First-principles data

Crystal, Symmetry, System, Theory, Principal ¹³C hyperfine coupling constant of smallest magnitude [MHz], Principal ¹³C hyperfine coupling constant of intermediate magnitude [MHz], Principal ¹³C hyperfine coupling constant of largest magnitude [MHz], Part of the ¹³C hyperfine constant a_iso due to core-electron spin polarization [MHz]
4H-SiC, P63mc, "Pd on Si's site, 4H polytype, charge -1, spin 3/2, on the hexagonal site of Si, about C3v symmetry, nucleus: C with 3 Si at 1.83 to 1.84 Å and 1 Pd at 2.09 Å, 2.09 Å from the atom with the most spin", HSE06, 9.80, 9.80, 33.4, -9.79